First-principles data

GdY3(PO4)4 (Cm) by r²SCAN -> saturation magnetisation μ_0M_s 0.28 T
K2Al2H2O3 (C2/m) by r²SCAN -> minimum Al–H interatomic distance 1.65 Å, minimum Al–O interatomic distance 1.74 Å, minimum K–O interatomic distance 2.68 Å, minimum K–H interatomic distance 2.71 Å
BaLa4Te5 (C2/m) by r2SCAN+rVV10 -> ρλ product along the least favorable axis 31.1 ×10⁻¹⁶ Ω m²
Hf3Mo2Pd (Cmmm) by r²SCAN -> bulk modulus B0 164 GPa